Compound  Symmetry  Case  Theory  Result
TeSe5  P1  [001] axis strained uniaxially by -3%  PBEsol  longest distance from Se to its first shell of neighbours 2.645 Å; mean transverse strain 1.302 %
SnGe3SSe3  Pmm2  [001] axis strained uniaxially by -0.75%  PBEsol  longest distance from Se to its first shell of neighbours 3.056 Å
cobalt monoselenide  Cmcm  (001) in-plane biaxial strain of +2%  PBE  longest distance from Se to its first shell of neighbours 2.502 Å; strain normal to the (001) plane -1.240 %
Sn6SSe2Te3  C2/m  (001) in-plane biaxial strain of -1%  PBEsol  longest distance from Se to its first shell of neighbours 2.972 Å; strain normal to the (001) plane 1.142 %
Cd3SeTe2  Imm2  (001) in-plane biaxial strain of +1.5%  PBEsol  longest distance from Se to its first shell of neighbours 2.682 Å; strain normal to the (001) plane -2.137 %
Cr2SeTe  Pmn21  [100] axis strained uniaxially by +2.4%  PBEsol  longest distance from Se to its first shell of neighbours 2.609 Å; mean transverse strain -1.039 %
TlGaSeTe  Fmmm  [100] axis strained uniaxially by +1.6%  PBEsol  longest distance from Se to its first shell of neighbours 2.461 Å; mean transverse strain -0.432 %
SnGeS3Se  Ima2  -  r²SCAN  longest distance from Se to its first shell of neighbours 2.672 Å
Sn2SSe  Amm2  (001) in-plane biaxial strain of -0.5%  rev-vdW-DF2  longest distance from Se to its first shell of neighbours 2.952 Å; strain normal to the (001) plane 0.145 %
AlGaV2Se8  C2  +0.75% biaxial strain in the (001) plane  PBEsol  longest distance from Se to its first shell of neighbours 2.429 Å; strain normal to the (001) plane -0.465 %
CuSeS  Pca21  (001) in-plane biaxial strain of +1%  PBE  longest distance from Se to its first shell of neighbours 2.213 Å; strain normal to the (001) plane -0.983 %
Sn6S5Se  Amm2  at 2 GPa  PBEsol  longest distance from Se to its first shell of neighbours 2.920 Å; change in volume -4.080 %
MnNiSSe  Pmc21  [100] axis strained uniaxially by +0.5%  PBEsol  longest distance from Se to its first shell of neighbours 2.472 Å
NbW3Se8  Pmm2  (010) in-plane biaxial strain of -1%  PBE+D3(BJ)  longest distance from Se to its first shell of neighbours 2.575 Å; strain normal to the (010) plane 0.383 %
In2SeS  Pmn21  -  r²SCAN  longest distance from Se to its first shell of neighbours 2.670 Å
Cd3Zn3S5Se  Pmm2  -  PBEsol  longest distance from Se to its first shell of neighbours 2.692 Å
CuInSSe  Pmm2  -  PBEsol  longest distance from Se to its first shell of neighbours 2.589 Å
VPt2Se4Te2  C2/m  [010] axis strained uniaxially by +0.8%  PBE+D3(BJ)  longest distance from Se to its first shell of neighbours 2.574 Å; mean transverse strain -0.307 %
Ge8SSe7  Pm  [010] axis strained uniaxially by -1.2%  rev-vdW-DF2  longest distance from Se to its first shell of neighbours 2.606 Å; mean transverse strain 0.522 %
triiron tetraselenide  C2/m  (010) in-plane biaxial strain of -1.6%  PBEsol  longest distance from Se to its first shell of neighbours 2.509 Å
WMoTeSe3  P1  -  r2SCAN+rVV10  longest distance from Se to its first shell of neighbours 2.542 Å
Sb4Se3SI4  Pm  [100] axis strained uniaxially by -2%  PBE+D3(BJ)  longest distance from Se to its first shell of neighbours 2.798 Å; mean transverse strain 0.548 %
VOSe  Cmmm  [100] axis strained uniaxially by -2.4%  PBEsol  longest distance from Se to its first shell of neighbours 2.524 Å; mean transverse strain 0.637 %
SnSeS  P1  (001) in-plane biaxial strain of -0.5%  PBE+D3(BJ)  longest distance from Se to its first shell of neighbours 2.728 Å; strain normal to the (001) plane 0.511 %